Simulation summary

| crystal | symmetry | method | modulus of rigidity (Hill average) [GPa] | E<sub>VRH</sub> [GPa] | second-order elastic constant C<sub>11</sub> [GPa] | second-order elastic constant C<sub>12</sub> [GPa] | second-order elastic constant C<sub>13</sub> [GPa] | second-order elastic constant C<sub>33</sub> [GPa] |
|---|---|---|---|---|---|---|---|---|
| Li<sub>2</sub>BeZnSb<sub>2</sub> | P-4m2, #115 | PET-OMat-S (machine-learned potential) | 23.71 | 61.13 | 83.74 | 26.81 | 33.98 | 77.59 |